hydroxylated α-Al2O3(0001), with 15.3 bridging OH per nm², band of the antisymmetric C-H stretch of CH3 bonded to C (mixed with the C-H stretch of CH2 bonded to two C; 2 modes per cell) at the reacting site after the step O-H* + Si(nPr)Cl3 → O-Si(nPr)Cl2* + HCl, 1.4 nm² cell; DFT (PBEsol) (remark: such values missed their lab check in r2SCAN+rVV10; the product may have lower forms); intensity-weighted band centre (harmonic) 2996 cm-1
A-lanthanum oxide, Sn_La center, spin-polarized, total moment 0 μB at charge state +1 and 1 μB at charge state 0, not the lowest-energy structure but a metastable one at charge state 0; HISS (remark: one charge is never the lowest (negative U); the host also self-traps holes; such values missed their lab check); vertical transition energy for radiative hole capture, initial charge state 0 1.71 eV